DFT results

r2SCAN meta-GGA gives BiBO₃ [P2₁/c, monoclinic] an electron polaron level depth (E_CBM − ε_pol) of 2.32 eV, a self-trapping energy E_ST for electrons of 0.75 eV and a depth of the self-trapped electron level on Bi of 2.32 eV.